TaV$_2$Se$_6$ (C2/m) | r2SCAN+rVV10 | total spin magnetization with SOC 2.92 μB per formula unit
CdFe$_2$I$_8$ (C2/m) | HSE06 | calculated VBM–CBM gap 2.05 eV
Mg$_3$Ga$_2$Cl$_8$ (C2/m) | r2SCAN+rVV10 shifted to the HSE06 gap | long-wavelength limit of the optical refractive index n$_∞$ 1.81 | electronic part of the relative permittivity (ε$_{el}$) 3.27 | refractive index n (λ = 589 nm) 1.85 | birefringence in the long-wavelength limit 0.029 | optical birefringence at 589 nm 0.032 | ν$_d$ 27
CrNbTe$_4$ (P2/m) | r2SCAN+rVV10 | Nb quadrupolar coupling constant C$_Q$ (absolute value) 51.0 MHz | frequency of the uppermost Nb NQR line 8.43 MHz
LiCu(SO$_4$)(OH) (P2$_1$/m) | r²SCAN | magnetic polarization J 0.12 T
NbVMn$_2$ (Fm$\bar{3}$m) | r²SCAN | formation enthalpy -0.05 eV/atom
LaY$_3$Cu$_2$ (P4/mmm) | r²SCAN | optical dielectric constant (real part, 633 nm) -7.6 | imaginary part of the dielectric constant at a wavelength of 633 nm 13
Cs$_2$Pr$_2$PaSe$_6$ (C2/m) | r2SCAN+rVV10 | abs(m$_s$) on Pa (SOC, no 4f moments) 0.93 μ_B | net non-4f spin moment including spin–orbit interaction 0.95 μB per formula unit
Fe$_2$RhBr$_8$ (Cm) | r2SCAN+U+rVV10 | electron effective mass at 2° from the normal to the ab plane 16 m_0 | electron effective mass along b 27 m_0
Ba$_8$Al$_{10}$O$_5$(BO$_3$)$_{12}$ (P$\bar{1}$) | HSE06 | calculated VBM–CBM gap 6.25 eV
La2FeGa3 (P63/mmc) | r²SCAN | magnetic moment 0.00 μB/atom
FeAs$_4$ (C2/c) | r²SCAN | ΔE(VB1–VB2) 0.16 eV
Y$_2$PtAu$_3$Ga$_4$ (P$\bar{4}$m2) | r²SCAN | minimum Au–Ga interatomic distance 2.47 Å | minimum Pt–Ga interatomic distance 2.53 Å | minimum Y–Ga interatomic distance 3.25 Å
VNi3Pd2 (Cmmm) | r²SCAN | Bader volume averaged over V sites 9.2 Å3 | Bader volume averaged over Ni sites 11.4 Å3 | Bader volume averaged over Pd sites 15.2 Å3
Ti$_2$Fe$_2$Ru$_2$GaAl (P$\bar{4}$m2) | r²SCAN | Al quadrupolar coupling constant C$_Q$ (absolute value) 0.586 MHz | frequency of the uppermost Al NQR line 0.156 MHz
BaAgP (P$\bar{6}$m2) | r2SCAN+rVV10 | Bader volume averaged over Ba sites 26.4 Å3 | Bader volume averaged over Ag sites 23.2 Å3 | Bader volume averaged over P sites 27.7 Å3